Crystal & Symmetry & Functional & Remark & Energy of mixing from HgZnSe2 and HgZnTe2 in the P3m1 structure [meV/atom] \\
\hline
Hg3Zn3Te4Se2 & Cm & PBE0 & doubtful: it includes the strain energy of another functional's geometry & 6.728 \\